Task: estimate the r²SCAN+rVV10 result for the etch step *La + *OH + HF(g) → *La-F + H2O(g) (HF turning OH into H2O) on hydroxylated hexagonal La2O3(0001), with 10.0 OH per nm² (1.20 nm² cell) (remark: not checked against measurements; a higher saddle may lie on the way; the saddle covers only a later part of the step; the saddle covers only part of the step; the surface has many forms, and lower ones may exist; the surface is metastable, as it has a lower form).
Answer: reverse barrier from the adsorbed products 0.12 eV

Q: What does ωB97M-V//r²SCAN+rVV10 give for the reaction Ga(CH3)3(g) + NH2* → NH(Ga(CH3)2)* + CH4(g) (exchange with a surface group; the two bonds swap partners) at a surface Ga atom on otherwise clean GaN(10-10) (a neighbouring N bears H, 1.32 nm² cell) (remark: not checked against measurements; a higher saddle may lie on the way; the saddle covers only a later part of the step; the saddle covers only part of the step)?
A: The reverse barrier from the adsorbed products is 0.50 eV.

Task: estimate the RPBE//r²SCAN+rVV10 result for the etch step COF2(g) → COF (on 1 Ge and 1 Si) + F (on 1 Si) (COF2 breaking its C-F bond) on bare Si0.5Ge0.5(100), with buckled dimers (p(2×2)) (1.22 nm² cell) (remark: not checked against measurements; one random arrangement of the alloy; the path starts from an adduct; the saddle covers only a later part of the step; the saddle covers only part of the step).
Answer: reverse activation energy 1.99 eV

Q: What does RPBE//r²SCAN+rVV10 give for the etch step (*Si)SiF3 → *SiF + SiF2(g) (SiF2 leaving; once the site has reacted with 2 HF) on Si(110) with a single hydrogen atom chemisorbed on each first-layer silicon atom (1.25 nm² surface cell) (remark: r2SCAN+rVV10 missed its lab check on barriers; a lower path may exist; may include the relief of strain in an etched pit)?
A: The reverse barrier from the adsorbed products is 1.69 eV.

Task: estimate the RPBE//r²SCAN+rVV10 result for the reaction O-H* + BCl3 + MeNH2 → O-BCl2* + MeNH2·HCl (first ligand exchange) on α-cristobalite SiO2(101) with 4.9 single silanols per nm² (1.63 nm² cell) (remark: r2SCAN+rVV10 missed its lab check on barriers; a barrierless path may exist; a higher saddle may lie on the way; the saddle covers only a later part of the step; the saddle covers only part of the step).
Answer: reverse barrier from the adsorbed products 0.24 eV

Q: What does RPBE//r²SCAN+rVV10 give for the etch step Cl2(g) → Cl (on 1 Hf and 1 O) + Cl (on 1 Hf), with the surface's Hf-O parted (Cl2 breaking its Cl-Cl bond) on clean m-HfO2(-111) (1.31 nm² surface cell) (remark: not checked against measurements; a higher saddle may lie on the way; the saddle covers only a later part of the step; the saddle covers only part of the step)?
A: The reverse activation energy is 0.30 eV.

Q: What does HSE06 give for a near-interface Ga dangling bond backed by three As, Al2O3 on In0.5Ga0.5As(110) (0.8 Å into the In0.5Ga0.5As from interface 2, the lower (110) face of In0.5Ga0.5As against Al2O3, total charge 0, reaction: Ga-H → bare Ga + H in a nearby bond) (remark: one path at one site in one model; the bonds that change differ from those named; the products have a lower arrangement; not checked against measurements)?
A: The reverse activation energy is 0.49 eV and the E_FS − E_IS is 1.04 eV.

Q: What does RPBE//r²SCAN+rVV10 give for the reaction OH* + EtOH → OEt* + H2O (surface group's replacement) on OH-covered wurtzite ZnO(0001) with 5.6 bridging OH groups per nm² (1.08 nm² surface cell) (remark: not checked against measurements; a barrierless path may exist; a higher saddle may lie on the way; a lower path may exist; the polar slab has an unscreened field; the product isn't quite the equation's; the saddle covers only a later part of the step; the saddle covers only part of the step)?
A: The reverse barrier from the adsorbed products is 0.05 eV.

Task: estimate the HSE06-D3(BJ)//r²SCAN+rVV10 with a ωB97M-V cluster correction result for the etch step (*Ge)GeF3 + H(g) → *Ge• + GeHF3(g) (H• breaking the last Ge-Ge back bond; once the site has reacted with 2 F2) on Ge(110) terminated with one F per outermost Ge atom (1.36 nm² surface cell) (remark: r2SCAN+rVV10 missed its lab check on barriers; a barrierless path may exist; its electronic state is in doubt; other bonds change too; semilocal DFT tends to lower or remove radicals' barriers).
Answer: reverse barrier from the adsorbed products 3.11 eV

Q: What does r²SCAN+rVV10 give for an O vacancy near the interface of HfO2/SiO2 on Si0.5Ge0.5(001) strained to Si (0.3 Å into the Si0.5Ge0.5 from interface 1, the upper (001) face of Si0.5Ge0.5 against SiO2, total charge 0, reaction: Si-Si + HF → Si-F + H-Si) (remark: one path at one site in one model; an end point may not be fully relaxed; more than one step, with one saddle converged; not checked against measurements)?
A: The reverse activation energy is 1.75 eV.

Q: What does r2SCAN give for a regular N atom near the interface of nitrided SiO2 on the polar faces of 4H-SiC (1.0 Å into the 4H-SiC from interface 2, the C face, (000-1), of 4H-SiC against nitrided SiO2, total charge +1, reaction: H in a bond of the channel → H on the interface's N) (remark: one path at one site in one model; not checked against measurements)?
A: The reverse activation energy is 0.77 eV.

Task: estimate the rev-vdW-DF2//r²SCAN+rVV10 result for the etch step (*N)SiF3 + SF4(g) → *N(SF3) + SiF4(g) (SF4 breaking the last Si-N back bond; once the site has reacted with 2 HF; the site also has a dative bond) on β-Si3N4(0001) slab capped with 6.0 NH2/nm² and 6.0 NH/nm² (1.50 nm² surface cell) (remark: r2SCAN+rVV10 missed its lab check on barriers; a higher saddle may lie on the way; other bonds change too; the reference surface relaxed to a lower form; the saddle covers only a later part of the step; the saddle covers only part of the step).
Answer: activation energy E_a of the reverse reaction from an intermediate 1.09 eV

Task: estimate the RPBE//r²SCAN+rVV10 result for the etch step (*C)2CH2 + H(g) → (*C)CH3 + *C• (H• breaking the C-C back bond; once the site has reacted with 1 H2) on diamond(111) surface, 1 ML H (one per top C atom) (0.88 nm² surface cell) (remark: r2SCAN+rVV10 missed its lab check on barriers; its electronic state is in doubt; semilocal DFT tends to lower or remove radicals' barriers).
Answer: reverse activation energy 2.28 eV

Q: What does r2SCAN give for V_O near the interface of m-HfO2 (001) over amorphous SiO2 (0.6 Å into the amorphous SiO2 from interface 2, total charge +1, reaction: H in the O vacancy → the vacancy + H on a nearby anion) (remark: one path at one site in one model; the end is hardly a minimum; the products have a lower arrangement; not checked against measurements)?
A: The reverse activation energy is 0.02 eV and the E_FS − E_IS is 2.63 eV.

Q: What does r2SCAN give for a Si dangling bond (backed by two O and one Ge) near the interface of SiO2 on Ge(001) (1.1 Å into the amorphous SiO2 from interface 2, total charge 0, reaction: Si• + HCl → Si-Cl + H) (remark: one path at one site in one model; the products have a lower arrangement; not checked against measurements)?
A: The reverse activation energy is 0.20 eV and the E_FS − E_IS is 0.07 eV.

Task: estimate the HSE06 result for a regular Al-O bond near the interface of Al2O3-covered Ge(001) (0.9 Å into the amorphous Al2O3 from interface 1, the upper (001) face of Ge against Al2O3, total charge 0, reaction: Al-O + HF → Al-F + H-O) (remark: one path at one site in one model; a route with other bond changes is lower; the end is hardly a minimum; not checked against measurements).
Answer: reverse activation energy 0.02 eV

Q: What does r²SCAN+rVV10 give for a Si dangling bond (backed by three Si, a centre of the Pb family) near the interface of SiO2 on Si0.75Ge0.25(110) strained to Si (0.7 Å into the Si0.75Ge0.25 from interface 2, total charge 0, reaction: Si• + H2O → Si-OH + H) (remark: one path at one site in one model; the bonds that change differ from those named; the released atom ends up bonded, not free; the products have a lower arrangement; not checked against measurements)?
A: The reverse activation energy is 0.61 eV.